Computed values

When a (0001)-oriented surface of Se3Sn2 in R-3c (film 9.7 angstroms in thickness) is calculated with r²SCAN, the surface energy is 0.11 J/m2. When the (010) surface of Ca4AuSnN2 in Amm2 (7.0 Å film) is calculated with HSEsol (remark: doubtful: it includes the strain energy of another functional's geometry), the surface energy is 1.11 J/m2. When the (10-10) surface of Sc3CoGa3Sn2 in P-62m (6.0 Å film) is calculated with GGA-PBEsol, the surface energy is 1.03 J/m2. We ran HSE on a (110)-oriented surface of Ba2In4IrPd in Amm2 (film 9.8 angstroms in thickness) (remark: doubtful: it includes the strain energy of another functional's geometry) and found that its surface energy is 0.89 J/m2. When the (101) surface of MgZr5Zn4 in P4/mmm (13.0 Å film) is calculated with GAM (remark: doubtful: it includes the strain energy of another functional's geometry), the surface energy is 2.00 J/m2. When a (110)-oriented surface of Au5GeZn4 in P4/mmm (film 9.1 angstroms in thickness) is calculated with r²SCAN, the surface energy is 0.70 J/m2. When a (010)-oriented surface of ClLaO2Pb in P2_1/m (film 8.2 angstroms in thickness) is calculated with GGA-PBEsol, the surface energy is 0.55 J/m2. We ran CHGNet 0.3.0 (machine-learned potential) on a (001)-oriented surface of V in Pm-3n (film 11.2 angstroms in thickness) and found that its surface energy is 2.20 J/m2. When V (bcc, Im-3m) is measured, the mean surface energy is 2.5 J/m². We ran DFT-LDA on a (100)-oriented surface of AsLaORh in P4/nmm (film 6.1 angstroms in thickness) (remark: doubtful: it includes the strain energy of another functional's geometry) and found that its surface energy is 1.29 J/m2. We ran r²SCAN on the (110) surface of MgCo3Al2 in P4/mmm (8.1 Å film) (remark: doubtful: it includes the strain energy of another functional's geometry) and found that its surface energy is 2.06 J/m2. When a (001)-oriented surface of Cl6In2Zr in C2/m (film 17.2 angstroms in thickness) is calculated with SOGGA (remark: doubtful: it includes the strain energy of another functional's geometry), the surface energy is 0.02 J/m2. We ran DFT-LDA on a (001)-oriented surface of Co4FeNi4 in I4/mmm (film 5.2 angstroms in thickness) (remark: doubtful: it includes the strain energy of another functional's geometry) and found that its surface energy is 3.47 J/m2.